- K₂Na₃Br₅ [C2/m, monoclinic]: DFT-PBEsol (remark: doubtful) hole mass (harmonic mean over directions) 1.255 m_e
- CsCl-type barium sulfide, external pressure of 6 GPa: HLE17 (remark: doubtful) hole mass (harmonic mean over directions) 0.542 m_e
- C₁₂H₁₆CdN₂S₈ [C2/m, monoclinic], (010) biaxial strain, ε = -0.8%: r2SCAN+rVV10 (remark: doubtful) hole mass (harmonic mean over directions) 2.850 m_e
- CF₂OS [P2₁/c, monoclinic], (010) biaxial strain, ε = -2.25%: rVV10 (remark: doubtful) hole mass (harmonic mean over directions) 2.860 m_e
- MgIn2HfN4 [P2/m]: SOGGA hole mass (harmonic mean over directions) 0.454 m_e
- C3H6N8 [P-1], at 4 GPa: r2SCAN+D3(BJ) hole mass (harmonic mean over directions) 2.869 m_e
- MgCdZn₂O₄ [R3m, rhombohedral], (112̄0) biaxial strain, ε = +2%: SCAN hole mass (harmonic mean over directions) 0.681 m_e
- ilmenite-type zinc metasilicate, (101̄0) biaxial strain, ε = +2%: DFT-PBEsol hole mass (harmonic mean over directions) 1.525 m_e, energy relative to the unstrained cell 5.999 meV/atom, mean in-plane stress, positive in tension 3.368 GPa
- Ag₃NbO₄ [I4̄2m, tetragonal]: DFT (r2SCAN) hole mass (harmonic mean over directions) 1.764 m_e
- C₁₀H₆Ga₂F₄N₄ [C2/m, monoclinic]: HSE06+D3(BJ) (remark: doubtful) hole mass (harmonic mean over directions) 4.929 m_e
- Sc3InGaN5 [Imm2], -4.5% biaxial strain in the (001) plane: DFT-PBEsol hole mass (harmonic mean over directions) 0.442 m_e, energy relative to the unstrained cell 68.62 meV/atom, mean in-plane stress, positive in tension -22.86 GPa
- C19Cr2Fe3O19Sb2 [P-1], -3% uniaxial strain along [010], other dimensions held: r2SCAN+rVV10 (remark: doubtful) hole mass (harmonic mean over directions) 3.922 m_e
- LiSc₂BiO₆ [R3, rhombohedral], (0001) biaxial strain, ε = -0.75%: r2SCAN+rVV10+SOC (remark: doubtful) hole mass (harmonic mean over directions) 1.896 m_e
- TlAlPAs [Cm]: DFT (r2SCAN) hole mass (harmonic mean over directions) 0.142 m_e
- PbS [P63mc], +2% biaxial strain in the (0001) plane, other dimensions held: r2SCAN-L hole mass (harmonic mean over directions) 0.652 m_e; vs experimental value: unstrained PbS (Fm-3m): hole mass 0.1 m_e (approximate)
- CH₇N₇O₄ [Pc, monoclinic], external pressure of 2 GPa: HSE06+D3(BJ) (remark: doubtful) hole mass (harmonic mean over directions) 4.431 m_e